1. interstitial H defect in the near-interface region of an amorphous HfO2/monolayer WSe2 stack, z = 5.3 Å into a-HfO2 (z = 0 at interface 1), nearest bonded atoms 1 O at q = +1 and 3 Hf at q = -1: HISS (remark: one site in one model; its depth differs with its charge; the same calculation in HSE06 missed its lab check) Fermi level at the +1/-1 charge-state crossover, relative to the monolayer WSe2 VBM 1.63 eV
2. zinc-blende InP [F-43m], interstitial C, neutral, 2 unpaired electrons, 1e20 defects/cm³: r²SCAN + T-matrix and Boltzmann transport (remark: this method missed its lab check; leaves out scattering by the defect's spin or reorientation; rough, as an atom is too loosely held to be harmonic) lattice thermal conductivity κ_L at 300 K with the defect modeled as a massless force-constant perturbation 22.9 W/(m·K)
3. amorphous Ga2O3 (a-Ga2O3), Ga atom (with a share of the trapped electrons; neighbours O at 1.89, 1.90 and 1.90 Å; nearest metal Ga at 2.44 Å; 3.6 Å from the defect) at interstitial H (charge -1; as a hydroxyl; nearest metals Ga at 2.4 Å, Ga at 2.5 Å, Ga at 2.6 Å, Ga at 2.6 Å and Ga at 2.9 Å): HSE06 ΔSCF on r²SCAN geometries (remark: not checked against measurements; a learned potential made the glass; metals trap two of the electrons; includes a lasting rearrangement of the glass; without the cell's charged background, about 0.2 eV higher per unit of positive charge) XPS chemical shift ΔE_b of the Ga 2p level relative to its mean in the defect-free film -0.08 eV
4. wurtzite GaN [P63mc], Cd on Ga's site next to P on N's site, charge 0, spin 1/2, about Cs symmetry, nucleus: N with 3 Ga at 1.90 to 1.92 Å and 1 Cd at 2.13 Å, 3.46 Å from the atom with the most spin, mean of 3 alike: PBEsol on HSE06 geometries a_iso(¹⁴N) 3.04 MHz, dipolar hyperfine coupling T of ¹⁴N (A∥ = A_iso + 2T) 3.69 MHz, ¹⁴N NQCC -0.57 MHz, site spin magnetisation (Voronoi-cell integration) 0.071 electrons
5. reactant adduct in the vapor-phase protolysis step SiH2I2 + HN(CH3)2 → SiH2IN(CH3)2 + HI, spin-zero state: ωB97X-D3(BJ) entropy with respect to the infinitely separated reactants (298 K, 1 bar) -161.9 J/(mol K), net charge of the first reactant fragment from Hirshfeld population analysis -0.27 e
6. Si–N bond cleavage by H3PO4 together with H3O⁺ in the silicon nitride cluster model Si(OH)3-NHSi(OH)3 in aqueous solution, with 3 extra water molecules treated explicitly, 1 mol L⁻¹ preassembled etchant, via an associative pathway: LC-ωPBE-D3(BJ)/SMD//B3LYP-D4 (remark: this method missed its lab check; ωB97M-V's Si-N barriers are far below those from measured etch rates) Δ‡G at 25 °C (greatest increase from the reactants or any preceding local minimum) 50.7 kJ/mol, log10 k (Eyring, per bond, k in s⁻¹, 25 °C, 1 M preassociated etchant) 3.9
7. low-density amorphous InGaZnO4 (4.75 g/cm³), O atom (neighbours Zn at 2.03 Å (which has 4 O), In at 2.06 Å (3 O), In at 2.08 Å (5 O); 5.52 Å from the defect) at an O vacancy holding one H (charge 0; as H on metal; the missing O was bonded to 1 In, 1 Ga and 1 Zn; nearest metals In at 2.1 Å, Zn at 2.1 Å, Ga at 3.0 Å, Ga at 3.5 Å and Zn at 3.7 Å): LAK on r²SCAN geometries (remark: a learned potential made the glass; this form is never the stable one in HSE06) s contribution to the local spin moment in the PAW sphere 0.008 electrons, p-electron spin moment of the atom within its PAW sphere 0.113 electrons
8. AlH(N(CH3)3) adsorbed on Al-terminated D023-ZrAl3(110): RPBE//rev-vdW-DF2 (remark: the same calculation in rev-vdW-DF2 missed its lab check) formation energy (reference phases: Al(s), CH4(g), NH3(g), H2(g)) 2.84 eV
9. Sn_Ga near the a-HfO2/a-InGaZnO4 interface, d_int = 2.4 Å (in a-InGaZnO4, from interface #2): HISS (remark: one site in one model; shallow levels aren't counted) only stable charge state within the gap of amorphous InGaZnO4 1 e
10. clean Ag(111) single-crystal surface, ordered monolayer of C6H6O (R-OH → RO* + ½ H2, R = phenyl), 4.63 molecules/nm², 2 per cell: r²SCAN+rVV10 on rev-vdW-DF2 geometries (remark: not checked against measurements) energy of reaction per attached molecule starting from the unfunctionalised substrate and the gas (negative if downhill) -0.38 eV, bare-substrate work function 4.53 eV
11. second transition state in the aqueous cleavage of the Ga-O bond of Ga(OH)2(H2O)-OIn(OH)2(H2O) (a cluster model of an oxide of In, Ga, Zn or Sn, such as IGZO or ITO) by F⁻, 3 further explicit waters, etchant at 1 mol/L, a path on which the metal first binds the new group; at this point: Ga-O breaks: B3LYP-D4/C-PCM r(Ga–O_leaving) 3.035 Å, absolute value of the imaginary frequency 56 1/cm
12. bulk ZnO (P63mc) in which lead occupies 6.25% of the zinc positions (impurity density 2.6×10²¹ cm⁻³), neutral dopants in a periodic supercell, undoped r2SCAN lattice parameters, without SOC: r²SCAN (remark: not checked against measurements) CB group velocity divided by that of the pristine host, corrected for supercell folding and taken at the level one electron per impurity atom would reach 0.89, conduction-band unfolding weight at the nominal Fermi energy for one electron per impurity 61 %, Pb character of the CB (at E_F for 1 e⁻ per dopant) 9.3 %, contribution of the replaced host atom to the conduction band before doping, at the Fermi level for one electron per dopant 2.6 %
13. bilayer of a-Al2O3 on top of a-In3GaZn2O8, In atom (bonded to 5 O at 2.03 to 2.25 Å; 3.2 Å from the defect's centre; 5.1 Å into the amorphous In3GaZn2O8 from the interface) at an O vacancy with added 2 H (charge +4; 2.3 Å into the amorphous In3GaZn2O8 from the interface) in a stack: PBEsol ΔSCF on HSE06 geometries (remark: atoms' shifts narrowly missed their lab check; one small model of the interface; includes a wider rearrangement of the stack; an unsure alignment; the passivant doesn't stay bonded at the defect; the defect has rebonded away from its first site) In 3d binding energy shift with respect to the same atom without the defect 1.05 eV, initial-state component of the In 3d CLS vs. the same atom in the defect-free cell 1.05 eV, In 3d ΔBE, final-state part (with defect minus without, same atom) 0.00 eV
14. cubic SrF2 (strontium fluoride) [Fm-3m, No. 225], fluorite lattice, pulled along [100], free to deform laterally and in shear: GGA-PBEsol (remark: past the first instability in r2SCAN) true stress at 32.5% tensile strain 29.3 GPa, true stress at 35% tensile strain 30.6 GPa, true stress at 37.5% tensile strain 31.7 GPa, true stress at 40% tensile strain 32.4 GPa, true stress at 42.5% tensile strain 33.0 GPa, true stress at 45% tensile strain 33.6 GPa
15. surface step Ni(CH2CHCH2)* + H* → Ni* + CH3CHCH2* over Al-terminated NiAl(100): rev-vdW-DF2 d(Ni–C) at the transition state for the bond being cleaved 2.40 Å, C-H separation at the saddle point for the nascent bond 1.68 Å, magnitude of the imaginary vibrational wavenumber at the saddle point, slab kept rigid 882 1/cm, q_ads(TS), net Bader charge -3.03 e, ZPE difference between transition state and initial state -0.04 eV
16. Al0.25Ga0.75N capped with Si3N4 on its polar surfaces, N vacancy (charge -1; 3.7 Å into the amorphous Si3N4 from the interface at the N face (000-1) of Al0.25Ga0.75N; nearest its centre are Si at 1.1 Å, Si at 2.2 Å and Si at 2.4 Å) in a stack: PBEsol on HSE06 geometries (remark: atoms' shifts narrowly missed their lab check; one small model of the interface) defect-induced Si 2p BE shift in the initial-state approximation (one atom, 1.1 Å from the defect center) -1.24 eV, defect-induced Si 2p BE shift in the initial-state approximation (one atom, 2.2 Å from the defect center) -1.40 eV, defect-induced Si 2p BE shift in the initial-state approximation (one atom, 2.4 Å from the defect center) -1.51 eV, defect-induced N 1s BE shift in the initial-state approximation (one atom, 2.6 Å from the defect center) -0.04 eV, defect-induced N 1s XPS binding energy shift in the initial-state approximation for the one atom of the lower-valued of 2 types located 2.7 Å from the center of the defect -0.29 eV, defect-induced ΔE_B(N 1s) (initial state, one atom 2.7 Å from the defect center, higher of 2 distinct values there) 0.08 eV
17. 4H-silicon carbide, vanadium at the Si position adjacent to F at the C position, 4H polytype, charge +2, spin 1, on the hexagonal site of C and the quasi-cubic site of Si, about C1 symmetry, nucleus: Si with 4 C at 1.86 to 1.89 Å, 3.09 Å from the atom with the most spin: HSE (remark: the isotropic part lacks core polarization) A_iso(²⁹Si) -13.4 MHz, anisotropic HF interaction constant b for ²⁹Si (defined by A∥ = a + 2b) -1.08 MHz
18. bixbyite In2O3 [Ia-3], C on O's site, net spin 0 μB at charge +6 and 1 μB at charge +5: r²SCAN (remark: it has rearranged away from the named sites; one charge is never the lowest (negative U); an unsure charge correction; from an extrapolated curve; such values missed their lab check) relaxation energy in charge state +5, from the equilibrium geometry of charge state +6 0.33 eV, Huang-Rhys parameter for charge state +5, from the relaxed geometry of charge state +6 12
19. Au [Fm-3m], interstitial C at the 1/2⟨110⟩ 60° dislocation, Burgers vector 1/2⟨110⟩, line along ⟨110⟩, glide plane (111), one defect per 8.7 Å of line: GGA-PBEsol distance between C and its closest neighboring atom in the bulk 2.01 Å, Löwdin partial charge of C in bulk material -1.01 e
20. theta-Al2O3 [C2/m], Hf on Al's site next to interstitial H, charge -2, Cs symmetry, local vibrational mode: the highest of 3: r²SCAN H→D isotope shift of the defect's harmonic vibrational frequency -476.2 1/cm, H/D wavenumber ratio in the harmonic approximation on deuteration of the defect 1.389
21. reaction Ir(EtCp)(chd)* → Ir(cyclo[CH2CHCHCHCHCH])(EtCp)* + H* on Ir(211) precovered with 1.6 (EtCp) per nm², 1.82 nm² cell, chd: 1,3-cyclohexadiene: r²SCAN+rVV10//rev-vdW-DF2 (remark: the same calculation in rev-vdW-DF2 missed its lab check on clean surfaces' barriers) transition-state energy relative to the gas-phase reactant -3.41 eV
22. [Ti(C10H14N2O8)(H2O)2]²⁺ dissolved in water, dodecahedral, singlet, ligand bound by 2 amine N and 4 carboxyl O, protonated at carboxyl O ×2; ligand, in any protonation state: ethylenediaminetetraacetate: ωB97M-V/SMD//B3LYP-D4 with no outer waters Wiberg bond order, Ti–carboxyl O (minimum) 0.38, Ti–O(ligand carboxyl) Wiberg bond order (max.) 0.74, lowest Wiberg bond order from titanium to the ligand's amine N 0.37, highest Wiberg bond order from Ti to the ligand's amine N 0.40, min. Ti–O(aqua) Wiberg bond order (WBO) 0.29, largest Ti–water Wiberg bond order 0.34
23. AlN (aluminum nitride), Zr–Zr complex (ZrAl–ZrAl), charge +1, spin 1/2, about Cs symmetry, nucleus: Zr with 4 N at 2.04 to 2.09 Å, part of the defect and with the most spin, mean of 2 alike: r²SCAN on HSE06 geometries (remark: hardly checked against measurements for such a metal; the orbital term is left out, and may be large; the isotropic part lacks core polarization; in a test radical the isotropic part was over 25% off the all-electron value) b(⁹¹Zr) (axial hf coupling, A∥ = a + 2b) -25.6 MHz
24. interstitial H near the interface of Al2SiO5 on GaN(0001), 2.8 Å into the amorphous Al2SiO5 from interface 2, the N face, (000-1), of GaN against Al2SiO5, bonded to 1 O at charge +1, bonded to 1 Al at charge -1: TASK (remark: one site in one model; a metastable level in HSE06; its depth differs with its charge; the same calculation in HSE06 missed its lab check) trap energy E_T − E_V for the 0/-1 transition, with respect to the GaN valence band 0.32 eV
25. MgO (magnesium oxide), Ti–F complex (TiMg–FO), ground-state configuration in each charge state: r²SCAN (remark: the pair may not be bound; the supercell may bias an open shell's anisotropy; not checked against measurements) minimum eigenvalue of the elastic dipole tensor P(q = +2), electron chemical potential at the VBM (positive for a defect that expands the host) 5.3 eV, intermediate principal value of the force dipole tensor (elastic dipole, positive for dilation of the crystal) in the +2 charge state, E_F at the valence band top 6.9 eV, largest eigenvalue of the defect force-dipole tensor at charge +2, with the Fermi level at the valence band edge (positive when the defect expands the lattice) 7.4 eV
26. the gas-phase protolysis VCl4 + N2H4 → V(NH2NH)Cl3 + HCl: ωB97X-D3(BJ) distance between the newly bonded V and N atoms in the first product 1.86 Å, Mayer's bond order for the new vanadium-nitrogen bond in the first-listed product 1.60, Hirshfeld charge of V in the first product 0.33 e, length of the new hydrogen–chlorine bond in the second reaction product 1.28 Å, Mayer's bond order for the new hydrogen-chlorine bond in the second-listed product 0.99
27. gaseous MgMe2, name: dimethylmagnesium: binary-encounter-Bethe (BEB) theory on G0W0 levels//ωB97X-D3(BJ) (remark: this method missed its lab check) maximum total EI cross section 10.2 Å²
28. adsorbate-free buckled-dimer Si(100)-p(2×2) surface, one impact of a neutral 25 eV Xe atom, launched straight down at a 0 K slab, toward a spot 0.1 Å from the highest Si atom, on a line 0.10 Å from a top Si and 1.82 Å from another Si 1.4 Å below the top, depths counted down from the highest host atom, negative values lying above it: r²SCAN molecular dynamics (remark: one trajectory, not a mean) slab KE at t = 59.4 fs 10.44 eV, slab KE at t = 75.9 fs 9.18 eV, slab KE at t = 153.5 fs 6.23 eV, slab KE at t = 278.4 fs 6.21 eV, slab KE at t = 422.4 fs 5.50 eV, slab KE at t = 509.4 fs 4.88 eV
29. monoclinic ZrO2 [P21/c], La on Zr's site next to a vacancy of O, charge -2, spin 1/2, on the O site with 3 Zr at a mean 2.09 Å, about C1 symmetry, nucleus: La with 7 O at 2.26 to 3.16 Å, part of the defect, 3.57 Å from the atom with the most spin: PBEsol on HSE06 geometries (remark: hardly checked against measurements for such a metal; the isotropic part lacks core polarization) isotropic part of the ¹³⁹La hyperfine tensor 21.7 MHz, anisotropic HF constant b of ¹³⁹La (defined by A∥ = a + 2b) 6.51 MHz
30. clean (110) face of InAs, reaction GaCl3(g) → GaCl2* + Cl* (dissociative adsorption; GaCl2 goes to the As atom and Cl to the In atom) at two bonded surface atoms (bare In and bare As), cell cross-section 1.57 nm² parallel to the surface: transition-state theory on rev-vdW-DF2//r²SCAN+rVV10 (remark: r2SCAN+rVV10 missed its lab check on barriers) base-10 logarithm of the rate constant (s⁻¹) at 400 °C, with the adsorbed state as the initial state 7.2, base-10 logarithm of the rate constant (s⁻¹) at 550 °C, with the adsorbed state as the initial state 8.3, base-10 logarithm of the rate constant (s⁻¹) at 700 °C, with the adsorbed state as the initial state 9.0
31. OH-terminated α-cristobalite SiO2(101) with 4.9 single Si-OH groups per nm², gain peak (mostly the twist of CH2 bonded to C and O) in the infrared difference spectrum (after less before, reacting groups only, field normal to the surface, 20 cm-1 line width) of the step O-HfCl3* + glycol → O-HfCl2(OCH2CH2OH)* + HCl (earlier: HfCl4 binds at O-H and loses Cl as HCl), cell covering 1.6 square nanometres: r²SCAN+rVV10 (remark: not checked against measurements; the product may have lower forms) IR intensity gain per cell, expressed as a single line of equal peak height 3.8 km/mol
32. process HF + Si(NH2)3(OSi(OH)3) → Si(OH)(NH2)3 + SiF(OH)3 in the aqueous phase, solutes in molecular (undissociated) form, 1 M in pure water, implicit solvation only: ωB97M-V/C-PCM//B3LYP-D4 (remark: checked against only a few measurements) reaction Gibbs energy Δ_rG at 25 °C -26.4 kJ/mol